{"compound": "triclinic In5GaNAs5", "space_group": "P1", "system": "neutral In vacancy (site 3 of 5), simulation box of 24 atoms", "method": "r2SCAN meta-GGA", "average displacement of first-nearest-neighbor atoms away from the defect site [Å]": -0.287, "maximum change in position of a host atom [Å]": 0.328}
{"compound": "triclinic Mo7W2Ir3Pt3Al9", "space_group": "P1", "method": "PET-OMAD-S (machine-learned potential)", "mean atomic volume [Å³/atom]": 15}
{"compound": "Pd2NiAu", "space_group": "R-3m", "system": "(11-20) surface, 5.5 Å film", "method": "SevenNet-0 (machine-learned potential)", "specific surface energy [J/m2]": 1.4}
{"compound": "Mg2SiO4", "space_group": "Fd-3m", "system": "Be substituting for Si, 1 in 4", "method": "HSE06 hybrid DFT", "remark": "doubtful: it includes the strain energy of another functional's geometry", "substitution energy E_sub [eV]": 8.2}